According to r2SCAN+rVV10, one Xe atom in SiO$_2$ with an amorphous structure (at one cell's lowest site, centred 3.06 Å from the nearest atom of the undisturbed glass, closest contact Xe to O 3.18 Å, at rest) (remark: a learned potential made the glass) has a highest harmonic eigenfrequency of the guest with the glass immobilised of 80 cm^-1, an ω$_{harm}$ of the guest (2nd highest mode, fixed host) of 60 cm^-1 and a 3rd highest harmonic normal-mode frequency of the gas species with the glass network fixed of 30 cm^-1. At the r2SCAN+rVV10 level, one N2 molecule in amorphous silicon nitride with 20 at.% incorporated H (SiN:H, simulated as Si$_{44}$N$_{62}$H$_{26}$) (at one cell's bottleneck, in a ring of 6 Si and 6 N atoms, centred 1.07 Å from the nearest atom of the undisturbed glass, closest contact N to H 2.14 Å, at the transition state) (remark: the glass is a bond-switching model; for the intact gas, which may also react with the glass) shows a highest harmonic eigenfrequency of the guest with the glass immobilised of 2350 cm^-1, an ω$_{harm}$ of the guest (2nd highest mode, fixed host) of 400 cm^-1, a 3rd highest harmonic normal-mode frequency of the gas species with the glass network fixed of 350 cm^-1, a harmonic wavenumber ν̃ of the 4th highest guest mode in a rigid glass matrix of 260 cm^-1 and a harmonic wavenumber ν̃ of the 5th highest guest mode in a rigid glass matrix of 160 cm^-1. According to r2SCAN+rVV10, one H2O molecule in organosilicate glass (SiCOH) with CH3/Si = 1 (Si$_{22}$C$_{22}$O$_{33}$H$_{66}$ model) (at one cell's bottleneck, centred 1.71 Å from the nearest atom of the undisturbed glass, closest contact H to O 1.87 Å, at the transition state) (remark: the glass is a bond-switching model; a lower path may be missing) has a harmonic wavenumber ν̃ of the 7th highest guest mode in a rigid glass matrix of 210 cm^-1 and a harmonic wavenumber ν̃ of the 8th highest guest mode in a rigid glass matrix of 170 cm^-1. At the r2SCAN+rVV10 level, one CO2 molecule in amorphous silicon oxycarbide with 9% C and no H (modelled as Si42C10O64) (at one cell's lowest site, centred 2.9 Å from the nearest atom of the undisturbed glass, closest contact C to O 2.88 Å, at rest) (remark: the glass is a bond-switching model; for the intact gas, which may also react with the glass) shows a harmonic wavenumber ν̃ of the 7th highest guest mode in a rigid glass matrix of 70 cm^-1, a harmonic wavenumber ν̃ of the 8th highest guest mode in a rigid glass matrix of 60 cm^-1 and a harmonic wavenumber ν̃ of the 9th highest guest mode in a rigid glass matrix of 50 cm^-1. According to r2SCAN+rVV10, one He atom in amorphous Nb2O5 (at one cell's lowest site, centred 2.95 Å from the nearest atom of the undisturbed glass, closest contact He to O 2.95 Å, at rest) (remark: a learned potential made the glass) has a highest harmonic eigenfrequency of the guest with the glass immobilised of 130 cm^-1 and an ω$_{harm}$ of the guest (2nd highest mode, fixed host) of 100 cm^-1. At the r2SCAN+rVV10 level, one triplet O2 molecule in amorphous carbon-doped silicon oxide (SiCOH) with a methyl/Si molar ratio of one third (represented by Si$_{30}$C$_{10}$O$_{55}$H$_{30}$) (at one cell's bottleneck, in a ring of 8 Si and 8 O atoms, centred 1.38 Å from the nearest atom of the undisturbed glass, closest contact O to H 2.36 Å, at the transition state) (remark: the glass is a bond-switching model; the search can miss sites where the gas takes an electron or reacts) shows a highest harmonic eigenfrequency of the guest with the glass immobilised of 1630 cm^-1, an ω$_{harm}$ of the guest (2nd highest mode, fixed host) of 230 cm^-1, a 3rd highest harmonic normal-mode frequency of the gas species with the glass network fixed of 220 cm^-1, a harmonic wavenumber ν̃ of the 4th highest guest mode in a rigid glass matrix of 140 cm^-1 and a harmonic wavenumber ν̃ of the 5th highest guest mode in a rigid glass matrix of 100 cm^-1. At the r2SCAN+rVV10 level, one He atom in bridged organosilica glass (SiCOH) with 25% CH$_2$ and 75% O bridges (simulated as Si$_{32}$C$_{16}$O$_{48}$H$_{32}$) (at one cell's lowest site, centred 2.79 Å from the nearest atom of the undisturbed glass, closest contact He to H 2.80 Å, at rest) (remark: the glass is a bond-switching model) shows a highest harmonic eigenfrequency of the guest with the glass immobilised of 90 cm^-1 and an ω$_{harm}$ of the guest (2nd highest mode, fixed host) of 60 cm^-1. At the r2SCAN+rVV10 level, one H2O molecule in PSG with a cation fraction P/(P + Si) of 1/9 (model Si$_{32}$P$_4$O$_{74}$) (at one cell's lowest site, centred 2.16 Å from the nearest atom of the undisturbed glass, closest contact H to O 1.70 Å, at rest) (remark: the glass is a bond-switching model) shows a highest harmonic eigenfrequency of the guest with the glass immobilised of 3550 cm^-1, an ω$_{harm}$ of the guest (2nd highest mode, fixed host) of 3230 cm^-1, a 3rd highest harmonic normal-mode frequency of the gas species with the glass network fixed of 1600 cm^-1, a harmonic wavenumber ν̃ of the 4th highest guest mode in a rigid glass matrix of 970 cm^-1, a harmonic wavenumber ν̃ of the 5th highest guest mode in a rigid glass matrix of 830 cm^-1 and a harmonic wavenumber ν̃ of the 6th highest guest mode in a rigid glass matrix of 590 cm^-1. At the r2SCAN+rVV10 level, one CH4 molecule in amorphous porous organosilicate (SiCOH) with a 2:3 molar ratio of methyl groups to silicon (Si$_{27}$C$_{18}$O$_{45}$H$_{54}$ structural model) (at one cell's bottleneck, centred 2.39 Å from the nearest atom of the undisturbed glass, closest contact H to O 2.29 Å, at the transition state) (remark: the glass is a bond-switching model; a lower path may be missing; the top is approximate, as no saddle converged) shows a highest harmonic eigenfrequency of the guest with the glass immobilised of 3170 cm^-1, an ω$_{harm}$ of the guest (2nd highest mode, fixed host) of 3140 cm^-1, a 3rd highest harmonic normal-mode frequency of the gas species with the glass network fixed of 3120 cm^-1, a harmonic wavenumber ν̃ of the 4th highest guest mode in a rigid glass matrix of 3010 cm^-1, a harmonic wavenumber ν̃ of the 5th highest guest mode in a rigid glass matrix of 1550 cm^-1 and a harmonic wavenumber ν̃ of the 6th highest guest mode in a rigid glass matrix of 1550 cm^-1. According to r2SCAN+rVV10, one N2 molecule in BPSG with an atomic ratio B:P:Si = 3:2:14 (modeled as Si$_{28}$B$_6$P$_4$O$_{75}$) (at one cell's bottleneck, in a ring of 9 Si, 2 B and 11 O atoms, centred 1.99 Å from the nearest atom of the undisturbed glass, closest contact N to B 2.56 Å, at the transition state) (remark: the glass is a bond-switching model) has a highest harmonic eigenfrequency of the guest with the glass immobilised of 2480 cm^-1, an ω$_{harm}$ of the guest (2nd highest mode, fixed host) of 280 cm^-1, a 3rd highest harmonic normal-mode frequency of the gas species with the glass network fixed of 280 cm^-1, a harmonic wavenumber ν̃ of the 4th highest guest mode in a rigid glass matrix of 160 cm^-1 and a harmonic wavenumber ν̃ of the 5th highest guest mode in a rigid glass matrix of 160 cm^-1. According to r2SCAN+rVV10, one HF molecule in hydrogenated amorphous silicon carbon nitride (SiCN:H) with 21 at.% H (model composition Si$_{46}$N$_{32}$C$_{26}$H$_{28}$) (at one cell's bottleneck, in a ring of 10 Si, 4 C and 6 N atoms, centred 2.23 Å from the nearest atom of the undisturbed glass, closest contact H to H 2.03 Å, at the transition state) (remark: the glass is a bond-switching model; for the intact gas, which may also react with the glass) has a highest harmonic eigenfrequency of the guest with the glass immobilised of 3810 cm^-1, an ω$_{harm}$ of the guest (2nd highest mode, fixed host) of 450 cm^-1, a 3rd highest harmonic normal-mode frequency of the gas species with the glass network fixed of 280 cm^-1, a harmonic wavenumber ν̃ of the 4th highest guest mode in a rigid glass matrix of 150 cm^-1 and a harmonic wavenumber ν̃ of the 5th highest guest mode in a rigid glass matrix of 60 cm^-1. According to r2SCAN+rVV10, one H2O molecule in fluorine-doped silicate glass (SiOF) with 7 at% F (Si$_{36}$F$_8$O$_{68}$ supercell) (at one cell's bottleneck, in a ring of 10 Si and 10 O atoms, centred 2.37 Å from the nearest atom of the undisturbed glass, closest contact H to F 1.80 Å, at the transition state) (remark: the glass is a bond-switching model) has a harmonic wavenumber ν̃ of the 7th highest guest mode in a rigid glass matrix of 190 cm^-1 and a harmonic wavenumber ν̃ of the 8th highest guest mode in a rigid glass matrix of 110 cm^-1. According to r2SCAN+rVV10, one H2O molecule in a-SiC:H with 42 at.% H (modeled as Si$_{40}$C$_{44}$H$_{60}$) (at one cell's bottleneck, centred 1.4 Å from the nearest atom of the undisturbed glass, closest contact H to H 1.45 Å, at the transition state) (remark: the glass is a bond-switching model) has a harmonic wavenumber ν̃ of the 7th highest guest mode in a rigid glass matrix of 210 cm^-1 and a harmonic wavenumber ν̃ of the 8th highest guest mode in a rigid glass matrix of 180 cm^-1. At the r2SCAN+rVV10 level, one CH4 molecule in hydrogenated amorphous silicon carbonitride (SiCN:H) with 39% H (modelled as Si36N22C28H54) (at one cell's lowest site, centred 2.88 Å from the nearest atom of the undisturbed glass, closest contact H to H 2.37 Å, at rest) (remark: the glass is a bond-switching model) shows a harmonic wavenumber ν̃ of the 13th highest guest mode in a rigid glass matrix of 90 cm^-1. According to r2SCAN+rVV10, one CH4 molecule in non-crystalline SiBCN with 8 atom % H (represented by Si$_{28}$B$_{24}$N$_{54}$C$_8$H$_{10}$) (at one cell's bottleneck, in a ring of 4 Si, 3 B and 7 N atoms, centred 1.54 Å from the nearest atom of the undisturbed glass, closest contact H to B 1.56 Å, at the transition state) (remark: the glass is a bond-switching model; for the intact gas, which may also react with the glass) has a harmonic wavenumber ν̃ of the 7th highest guest mode in a rigid glass matrix of 1410 cm^-1, a harmonic wavenumber ν̃ of the 8th highest guest mode in a rigid glass matrix of 1340 cm^-1, a harmonic wavenumber ν̃ of the 9th highest guest mode in a rigid glass matrix of 1280 cm^-1, a harmonic wavenumber ν̃ of the 10th highest guest mode in a rigid glass matrix of 890 cm^-1, a harmonic wavenumber ν̃ of the 11th highest guest mode in a rigid glass matrix of 680 cm^-1 and a harmonic wavenumber ν̃ of the 12th highest guest mode in a rigid glass matrix of 600 cm^-1. At the r2SCAN+rVV10 level, one H2O molecule in Ta$_2$O$_5$ with an amorphous structure (at one cell's lowest site, centred 2.45 Å from the nearest atom of the undisturbed glass, closest contact H to O 1.88 Å, at rest) (remark: a learned potential made the glass; for the intact gas, which may also react with the glass) shows a harmonic wavenumber ν̃ of the 7th highest guest mode in a rigid glass matrix of 340 cm^-1, a harmonic wavenumber ν̃ of the 8th highest guest mode in a rigid glass matrix of 210 cm^-1 and a harmonic wavenumber ν̃ of the 9th highest guest mode in a rigid glass matrix of 190 cm^-1. At the r2SCAN+rVV10 level, one N2 molecule in AlN with an amorphous structure (at one cell's lowest site, centred 2.11 Å from the nearest atom of the undisturbed glass, closest contact N to Al 1.90 Å, at rest) (remark: a learned potential made the glass; for the intact gas, which may also react with the glass; the gas is partly an ion, which semilocal DFT favours) shows a highest harmonic eigenfrequency of the guest with the glass immobilised of 2060 cm^-1, an ω$_{harm}$ of the guest (2nd highest mode, fixed host) of 490 cm^-1, a 3rd highest harmonic normal-mode frequency of the gas species with the glass network fixed of 400 cm^-1, a harmonic wavenumber ν̃ of the 4th highest guest mode in a rigid glass matrix of 350 cm^-1, a harmonic wavenumber ν̃ of the 5th highest guest mode in a rigid glass matrix of 280 cm^-1 and a harmonic wavenumber ν̃ of the 6th highest guest mode in a rigid glass matrix of 180 cm^-1. According to r2SCAN+rVV10, one HF molecule in a-Si:H supercell of composition H$_{12}$Si$_{108}$ (hydrogen atomic fraction 10%) (at one cell's bottleneck, in a ring of 10 Si atoms, centred 2.08 Å from the nearest atom of the undisturbed glass, closest contact H to Si 2.29 Å, at the transition state) (remark: a learned potential made the glass; for the intact gas, which may also react with the glass) has a highest harmonic eigenfrequency of the guest with the glass immobilised of 3090 cm^-1, an ω$_{harm}$ of the guest (2nd highest mode, fixed host) of 580 cm^-1, a 3rd highest harmonic normal-mode frequency of the gas species with the glass network fixed of 570 cm^-1, a harmonic wavenumber ν̃ of the 4th highest guest mode in a rigid glass matrix of 320 cm^-1 and a harmonic wavenumber ν̃ of the 5th highest guest mode in a rigid glass matrix of 300 cm^-1. At the r2SCAN+rVV10 level, one He atom in ZrSiO$_4$ with an amorphous structure (at one cell's bottleneck, in a ring of 2 Zr, 4 Si and 6 O atoms, centred 1.8 Å from the nearest atom of the undisturbed glass, closest contact He to O 2.10 Å, at the transition state) (remark: a learned potential made the glass) shows a highest harmonic eigenfrequency of the guest with the glass immobilised of 700 cm^-1 and an ω$_{harm}$ of the guest (2nd highest mode, fixed host) of 480 cm^-1. At the r2SCAN+rVV10 level, one Kr atom in HfO$_2$ with an amorphous structure (at one cell's bottleneck, in a ring of 5 Hf and 5 O atoms, centred 0.69 Å from the nearest atom of the undisturbed glass, closest contact Kr to Hf 2.53 Å, at the transition state) (remark: a learned potential made the glass; bonds of the glass change; a lower path may be missing) shows a highest harmonic eigenfrequency of the guest with the glass immobilised of 240 cm^-1 and an ω$_{harm}$ of the guest (2nd highest mode, fixed host) of 180 cm^-1. At the r2SCAN+rVV10 level, one H2 molecule in InGaZnO$_4$ with an amorphous structure (at one cell's bottleneck, in a ring of 2 Ga, 1 In, 1 Zn and 4 O atoms, centred 1.75 Å from the nearest atom of the undisturbed glass, closest contact H to O 1.88 Å, at the transition state) (remark: a learned potential made the glass; for the intact gas, which may also react with the glass; a lower path may be missing) shows a highest harmonic eigenfrequency of the guest with the glass immobilised of 4090 cm^-1, an ω$_{harm}$ of the guest (2nd highest mode, fixed host) of 1100 cm^-1, a 3rd highest harmonic normal-mode frequency of the gas species with the glass network fixed of 950 cm^-1, a harmonic wavenumber ν̃ of the 4th highest guest mode in a rigid glass matrix of 890 cm^-1 and a harmonic wavenumber ν̃ of the 5th highest guest mode in a rigid glass matrix of 500 cm^-1. According to r2SCAN+rVV10, one H2O molecule in ZrO$_2$ with an amorphous structure (at one cell's lowest site, centred 1.95 Å from the nearest atom of the undisturbed glass, closest contact H to O 1.36 Å, at rest) (remark: a learned potential made the glass; bonds of the glass change; for the intact gas, which may also react with the glass) has a highest harmonic eigenfrequency of the guest with the glass immobilised of 2940 cm^-1, an ω$_{harm}$ of the guest (2nd highest mode, fixed host) of 2050 cm^-1, a 3rd highest harmonic normal-mode frequency of the gas species with the glass network fixed of 1660 cm^-1, a harmonic wavenumber ν̃ of the 4th highest guest mode in a rigid glass matrix of 1160 cm^-1, a harmonic wavenumber ν̃ of the 5th highest guest mode in a rigid glass matrix of 990 cm^-1 and a harmonic wavenumber ν̃ of the 6th highest guest mode in a rigid glass matrix of 930 cm^-1. According to r2SCAN+rVV10, one H2O molecule in hydrogenated amorphous carbon (a-C:H, 36 at.% H, C$_{96}$H$_{54}$ cell) (at one cell's lowest site, centred 2.15 Å from the nearest atom of the undisturbed glass, closest contact H to C 2.06 Å, at rest) (remark: the glass is a bond-switching model; for the intact gas, which may also react with the glass) has a harmonic wavenumber ν̃ of the 7th highest guest mode in a rigid glass matrix of 250 cm^-1, a harmonic wavenumber ν̃ of the 8th highest guest mode in a rigid glass matrix of 190 cm^-1 and a harmonic wavenumber ν̃ of the 9th highest guest mode in a rigid glass matrix of 110 cm^-1. At the r2SCAN+rVV10 level, one H2O molecule in non-crystalline SiOCN with 11 atom % H (represented by Si$_{40}$O$_{40}$N$_{18}$C$_{10}$H$_{14}$) (at one cell's bottleneck, in a ring of 7 Si, 2 N and 5 O atoms, centred 1.33 Å from the nearest atom of the undisturbed glass, closest contact H to O 1.40 Å, at the transition state) (remark: the glass is a bond-switching model; for the intact gas, which may also react with the glass) shows a highest harmonic eigenfrequency of the guest with the glass immobilised of 3490 cm^-1, an ω$_{harm}$ of the guest (2nd highest mode, fixed host) of 2870 cm^-1, a 3rd highest harmonic normal-mode frequency of the gas species with the glass network fixed of 1660 cm^-1, a harmonic wavenumber ν̃ of the 4th highest guest mode in a rigid glass matrix of 1050 cm^-1, a harmonic wavenumber ν̃ of the 5th highest guest mode in a rigid glass matrix of 860 cm^-1 and a harmonic wavenumber ν̃ of the 6th highest guest mode in a rigid glass matrix of 620 cm^-1.